RPBE on r2SCAN+rVV10 geometries predicts that a shorted capacitor of wurtzite AlN (0001) between Ti-ended TiN(111) electrodes (16 cation planes thick, rock-salt TiN strained to fit the film, abrupt single-domain model) (remark: not checked against measurements; sensitive to spin) has an out-of-plane electric field E_z inside the film (negative if antiparallel to P) of 0.9 MV/cm.

RPBE on r2SCAN+rVV10 geometries gives a shorted capacitor of polar (Pca21) HfO2 (001) between N-ended NbN(111) electrodes (8 cation planes thick, rock-salt NbN strained to fit the film, abrupt single-domain model, polarization counted from cubic fluorite) (remark: not checked against measurements; an electrode reconstructed) an out-of-plane electric field E_z inside the film (negative if antiparallel to P) of 5.5 MV/cm.

LDA on r2SCAN+rVV10 geometries predicts that tetragonal (P4mm) BaTiO3(001) sandwiched between short-circuited Cr(001) electrodes (17 cation-containing layers, TiO2 facing the electrodes, body-centred cubic Cr strained into registry with the film, atomically abrupt, monodomain) (remark: not checked against measurements; sensitive to spin; carriers spilled into the film in r2SCAN+rVV10, so barriers and fields reflect a pinned band edge, not the interface) has an out-of-plane electric field E_z inside the film (negative if antiparallel to P) of -1.8 MV/cm.

PBEsol on r2SCAN+rVV10 geometries gives a short-circuited metal-insulator-metal stack (metal: Ag(111), insulator: wurtzite GaN(0001)) (8 cation layers thick, fcc Ag strained to match the film, abrupt interfaces, single domain) (remark: not checked against measurements) an out-of-plane electric field E_z inside the film (negative if antiparallel to P) of -4.4 MV/cm.

RPBE on r2SCAN+rVV10 geometries gives a hexagonal wurtzite AlN(0001) slab between the Co-terminated (001) surfaces of two CoSi2 electrodes shorted together (monodomain film of 8 cation layers, CoSi2 in the fluorite structure strained to match it, abrupt interfaces) (remark: not checked against measurements; an electrode reconstructed) an out-of-plane electric field E_z inside the film (negative if antiparallel to P) of -7.5 MV/cm.

r2SCAN+rVV10 gives a polar Pca2_1 Hf0.5Zr0.5O2(111) slab between the (0001) faces of two ruthenium electrodes shorted together (6 cation layers, ordered alloy, hcp Ru strained to match the film, abrupt interfaces, single domain, P referenced to cubic fluorite, 1/2 extra O per outermost cation at the top interface, P pointing toward that interface) (remark: not checked against measurements) an out-of-plane electric field E_z inside the film (negative if antiparallel to P) of 3.7 MV/cm.

TASK on r2SCAN+rVV10 geometries predicts that a hexagonal wurtzite Al0.75Sc0.25N(0001) slab between the N-terminated (111) surfaces of two TaN electrodes shorted together (single-domain film of 8 cation layers, zigzag-chain ordering of the minority cation, abrupt interfaces, rocksalt TaN coherently strained to the film) (remark: not checked against measurements; an electrode reconstructed) has an out-of-plane electric field E_z inside the film (negative if antiparallel to P) of 3.3 MV/cm.

PBEsol on r2SCAN+rVV10 geometries predicts that a shorted capacitor of polar (Pca21) Hf0.5Zr0.5O2 (001) between Si-ended CoSi2(001) electrodes (6 cation planes thick, ordered alloy, fluorite-type CoSi2 strained to fit the film, abrupt single-domain model, polarization counted from cubic fluorite) (remark: not checked against measurements; the electrode is strained by up to 5.1%; the film is so thin that its interfaces distort its middle) has an out-of-plane electric field E_z inside the film (negative if antiparallel to P) of -0.5 MV/cm.

PBEsol in Quantum ESPRESSO on r2SCAN+rVV10 geometries gives a hexagonal wurtzite AlN(0001) slab between the C-terminated (111) surfaces of two TaC electrodes shorted together (single-domain film of 8 cation layers, sharp interfaces, rocksalt TaC electrodes strained to the film lattice) (remark: not checked against measurements) an out-of-plane electric field E_z inside the film (negative if antiparallel to P) of 9.0 MV/cm.

TASK on r2SCAN+rVV10 geometries predicts that a polar Pca2_1 Hf0.5Zr0.5O2(001) slab between the (110) faces of two tungsten electrodes shorted together (8 cation layers thick, ordered alloy, bcc W strained to match the film, abrupt interfaces, single domain, polarization referenced to cubic fluorite) (remark: not checked against measurements) has an out-of-plane electric field E_z inside the film (negative if antiparallel to P) of 1.8 MV/cm.

LDA on r2SCAN+rVV10 geometries predicts that tetragonal (P4mm) PbTiO3(001) sandwiched between short-circuited Pt(001) electrodes (25 cation planes thick, ending in PbO, fcc Pt strained to fit the film, abrupt single-domain model) (remark: not checked against measurements) has an out-of-plane electric field E_z inside the film (negative if antiparallel to P) of -0.7 MV/cm.

TASK on r2SCAN+rVV10 geometries gives a short-circuited metal-insulator-metal stack (metal: Al(111), insulator: wurtzite Al0.67Sc0.33N(0001)) (8 cation planes thick, ordered alloy with zigzag chains of the rarer cation, fcc Al strained to fit the film, abrupt single-domain model, with 1/3 N removed for each outermost cation at its top interface, polarized toward the top interface) (remark: not checked against measurements; an electrode reconstructed) an out-of-plane electric field E_z inside the film (negative if antiparallel to P) of -2.0 MV/cm.

PBEsol on r2SCAN+rVV10 geometries gives a shorted capacitor of tetragonal (P4mm) KNbO3 (001) between Al(001) electrodes (17 cation planes thick, ending in KO, fcc Al strained to fit the film, abrupt single-domain model) (remark: not checked against measurements; an electrode reconstructed; sensitive to the k-mesh; carriers spilled into the film in r2SCAN+rVV10, so barriers and fields reflect a pinned band edge, not the interface) an out-of-plane electric field E_z inside the film (negative if antiparallel to P) of -0.7 MV/cm.

r2SCAN+rVV10 gives a shorted SrRuO3(001)/BaTiO3(001)/SrRuO3(001) MFM stack (tetragonal P4mm ferroelectric, SrO electrode termination) (17 cation planes thick, ending in TiO2, cubic perovskite SrRuO3 strained to fit the film, abrupt single-domain model, with Al in place of all the outermost cations at its top interface, polarized toward the top interface) (remark: not checked against measurements; sensitive to spin) an out-of-plane electric field E_z inside the film (negative if antiparallel to P) of 0.1 MV/cm.

LDA on r2SCAN+rVV10 geometries gives a shorted capacitor of wurtzite AlN (0001) between Zr(0001) electrodes (8 cation planes thick, hcp Zr strained to fit the film, single domain) (remark: not checked against measurements; an electrode reconstructed; an interface reacted) an out-of-plane electric field E_z inside the film (negative if antiparallel to P) of 2.5 MV/cm.

TASK on r2SCAN+rVV10 geometries gives the TiN/o-Hf0.5Zr0.5O2/TiN stack in short circuit ((001)-oriented Pca2_1 film, Ti-terminated (111) electrodes) (film: 8 cation layers of ordered alloy, electrodes: rock-salt TiN strained to film, model: abrupt and single-domain, P reference: cubic fluorite, top interface: 1/2 N added per outermost cation, P direction: toward top) (remark: not checked against measurements; a band edge is near the Fermi level in r2SCAN+rVV10, so carriers may spill into the film) an out-of-plane electric field E_z inside the film (negative if antiparallel to P) of -4.3 MV/cm.

LDA on r2SCAN+rVV10 geometries gives tetragonal (P4mm) BaTiO3(001) sandwiched between short-circuited Pt(001) electrodes (13 cation planes thick, ending in BaO, fcc Pt strained to fit the film, abrupt single-domain model) (remark: not checked against measurements) an out-of-plane electric field E_z inside the film (negative if antiparallel to P) of 1.4 MV/cm.

PBEsol on r2SCAN+rVV10 geometries predicts that the TiN/o-HfO2/TiN stack in short circuit ((001)-oriented Pca2_1 film, Ti-terminated (111) electrodes) (6 cation layers, rock-salt TiN strained to match the film, abrupt interfaces, single domain, polarization referenced to cubic fluorite) (remark: not checked against measurements; the film is so thin that its interfaces distort its middle) has an out-of-plane electric field E_z inside the film (negative if antiparallel to P) of 0.7 MV/cm.

r2SCAN+rVV10 gives a shorted capacitor of wurtzite Al0.67Sc0.33N (0001) between Pt(111) electrodes (8 cation planes thick, ordered alloy with zigzag chains of the rarer cation, at +2% biaxial strain, fcc Pt strained to fit the film, abrupt single-domain model) (remark: not checked against measurements) an out-of-plane electric field E_z inside the film (negative if antiparallel to P) of 0.6 MV/cm.

LDA on r2SCAN+rVV10 geometries predicts that tetragonal (P4mm) BaTiO3(001) sandwiched between short-circuited Pd(001) electrodes (17 cation planes thick, ending in BaO, fcc Pd strained to fit the film, abrupt single-domain model) (remark: not checked against measurements) has an out-of-plane electric field E_z inside the film (negative if antiparallel to P) of -0.9 MV/cm.

RPBE on r2SCAN+rVV10 geometries predicts that tetragonal (P4mm) BaTiO3(001) sandwiched between short-circuited Au(001) electrodes (16 cation planes thick, ending in TiO2 below and BaO above, fcc Au strained to fit the film, abrupt single-domain model, polarized toward the top interface) (remark: not checked against measurements; sensitive to the k-mesh; a band edge is near the Fermi level in r2SCAN+rVV10, so carriers may spill into the film) has an out-of-plane electric field E_z inside the film (negative if antiparallel to P) of 0.4 MV/cm.

PBEsol in Quantum ESPRESSO on r2SCAN+rVV10 geometries predicts that WZ Al0.67Sc0.33N(0001) between (0001)-oriented hafnium plates with no voltage across them (film thickness 8 cation layers, ordered zigzag chains of the minor cation, hcp Hf constrained to the film's in-plane lattice, one domain) (remark: not checked against measurements; an interface reacted; a band edge is near the Fermi level in r2SCAN+rVV10, so carriers may spill into the film) has an out-of-plane electric field E_z inside the film (negative if antiparallel to P) of 3.9 MV/cm.

TASK on r2SCAN+rVV10 geometries gives a shorted capacitor of tetragonal (P42/nmc) ZrO2 (100) between W(110) electrodes (8 cation planes thick, clamped to the polar phase's lattice, pseudocubic indices, fourfold axis in the plane along the polar phase's long axis, bcc W strained to fit the film, abrupt single-domain model) (remark: not checked against measurements) a through-thickness electric field in the film (absolute value) of 0.6 MV/cm.

self-consistent HSE06 on r2SCAN+rVV10 geometries predicts that the WN/o-ZrO2/WN stack in short circuit ((001)-oriented Pca2_1 film, W-terminated (0001) electrodes) (8 cation monolayers, single-domain state, abrupt contacts to NiAs-type WN strained onto the film, P defined relative to centrosymmetric cubic fluorite) (remark: not checked against measurements; the electrode is strained by up to 6.8%; a hybrid is unreliable in the metal) has an out-of-plane electric field E_z inside the film (negative if antiparallel to P) of 0.0 MV/cm.

LDA on r2SCAN+rVV10 geometries predicts that a shorted SrRuO3(001)/PbTiO3(001)/SrRuO3(001) MFM stack (tetragonal P4mm ferroelectric, RuO2 electrode termination) (17 cation planes thick, ending in PbO, cubic perovskite SrRuO3 strained to fit the film, abrupt single-domain model, with Sr in place of all the outermost cations at its top interface, polarized toward the top interface) (remark: not checked against measurements; carriers spilled into the film in r2SCAN+rVV10, so barriers and fields reflect a pinned band edge, not the interface) has an out-of-plane electric field E_z inside the film (negative if antiparallel to P) of -3.6 MV/cm.

RPBE on r2SCAN+rVV10 geometries gives a shorted ferroelectric capacitor of (001)-oriented Hf0.5Zr0.5O2 (space group Pca2_1) with NiO2-terminated LaNiO3(001) electrodes (8 cation planes thick, ordered alloy, cubic perovskite LaNiO3 strained to fit the film, abrupt single-domain model, polarization counted from cubic fluorite) (remark: not checked against measurements; the electrode is strained by up to 6.2%; an electrode reconstructed; a band edge is near the Fermi level in r2SCAN+rVV10, so carriers may spill into the film) an out-of-plane electric field E_z inside the film (negative if antiparallel to P) of -1.5 MV/cm.

PBEsol on r2SCAN+rVV10 geometries predicts that a shorted capacitor of wurtzite Al0.67Sc0.33N (0001) between Si-ended CoSi2(111) electrodes (8 cation planes thick, ordered alloy with zigzag chains of the rarer cation, fluorite-type CoSi2 strained to fit the film, abrupt single-domain model) (remark: not checked against measurements; an electrode reconstructed) has an out-of-plane electric field E_z inside the film (negative if antiparallel to P) of 0.8 MV/cm.

TASK on r2SCAN+rVV10 geometries predicts that a short-circuited capacitor of tetragonal P4mm BaTiO3(001) with Ir-terminated IrAl(001) electrodes (film: 17 cation layers, termination: TiO2, electrodes: IrAl (CsCl prototype) strained to the film, model: abrupt single-domain) (remark: not checked against measurements; the electrode is strained by up to 6.2%; carriers spilled into the film in r2SCAN+rVV10, so barriers and fields reflect a pinned band edge, not the interface) has an out-of-plane electric field E_z inside the film (negative if antiparallel to P) of -1.9 MV/cm.

RPBE on r2SCAN+rVV10 geometries gives a polar Pca2_1 Hf0.5Zr0.5O2(001) slab between the (110) faces of two molybdenum electrodes shorted together (8 cation planes thick, ordered alloy, bcc Mo strained to fit the film, abrupt single-domain model, polarization counted from cubic fluorite, with Ti in place of all the outermost cations at its top interface, polarized toward the top interface) (remark: not checked against measurements) an out-of-plane electric field E_z inside the film (negative if antiparallel to P) of 1.2 MV/cm.

RPBE on r2SCAN+rVV10 geometries gives a short-circuited metal-insulator-metal stack (metal: Pt(111), insulator: wurtzite Zn0.67Mg0.33O(0001)) (t_FE = 8 cation layers, ordered alloy (minority-cation zigzag chains), Pt (fcc) strained to the FE, abrupt interfaces, single domain) (remark: not checked against measurements; a band edge may be pinned at the Fermi level) an out-of-plane electric field E_z inside the film (negative if antiparallel to P) of 3.1 MV/cm.

LDA on r2SCAN+rVV10 geometries gives a shorted capacitor of wurtzite Al0.75Sc0.25N (0001) between Ta-ended TaC(111) electrodes (8 cation planes thick, ordered alloy with zigzag chains of the rarer cation, rock-salt TaC strained to fit the film, abrupt single-domain model) (remark: not checked against measurements) an out-of-plane electric field E_z inside the film (negative if antiparallel to P) of -4.7 MV/cm.

LDA on r2SCAN+rVV10 geometries gives a hexagonal wurtzite Al0.67Sc0.33N(0001) slab between the Al-terminated (001) surfaces of two IrAl electrodes shorted together (8 cation monolayers, alloy ordered with zigzag chains of the minor cation, misfit taken up by straining the CsCl-type IrAl, atomically abrupt interfaces, no domain walls) (remark: not checked against measurements; the electrode is strained by up to 5.7%; a band edge may be pinned at the Fermi level) an out-of-plane electric field E_z inside the film (negative if antiparallel to P) of 6.3 MV/cm.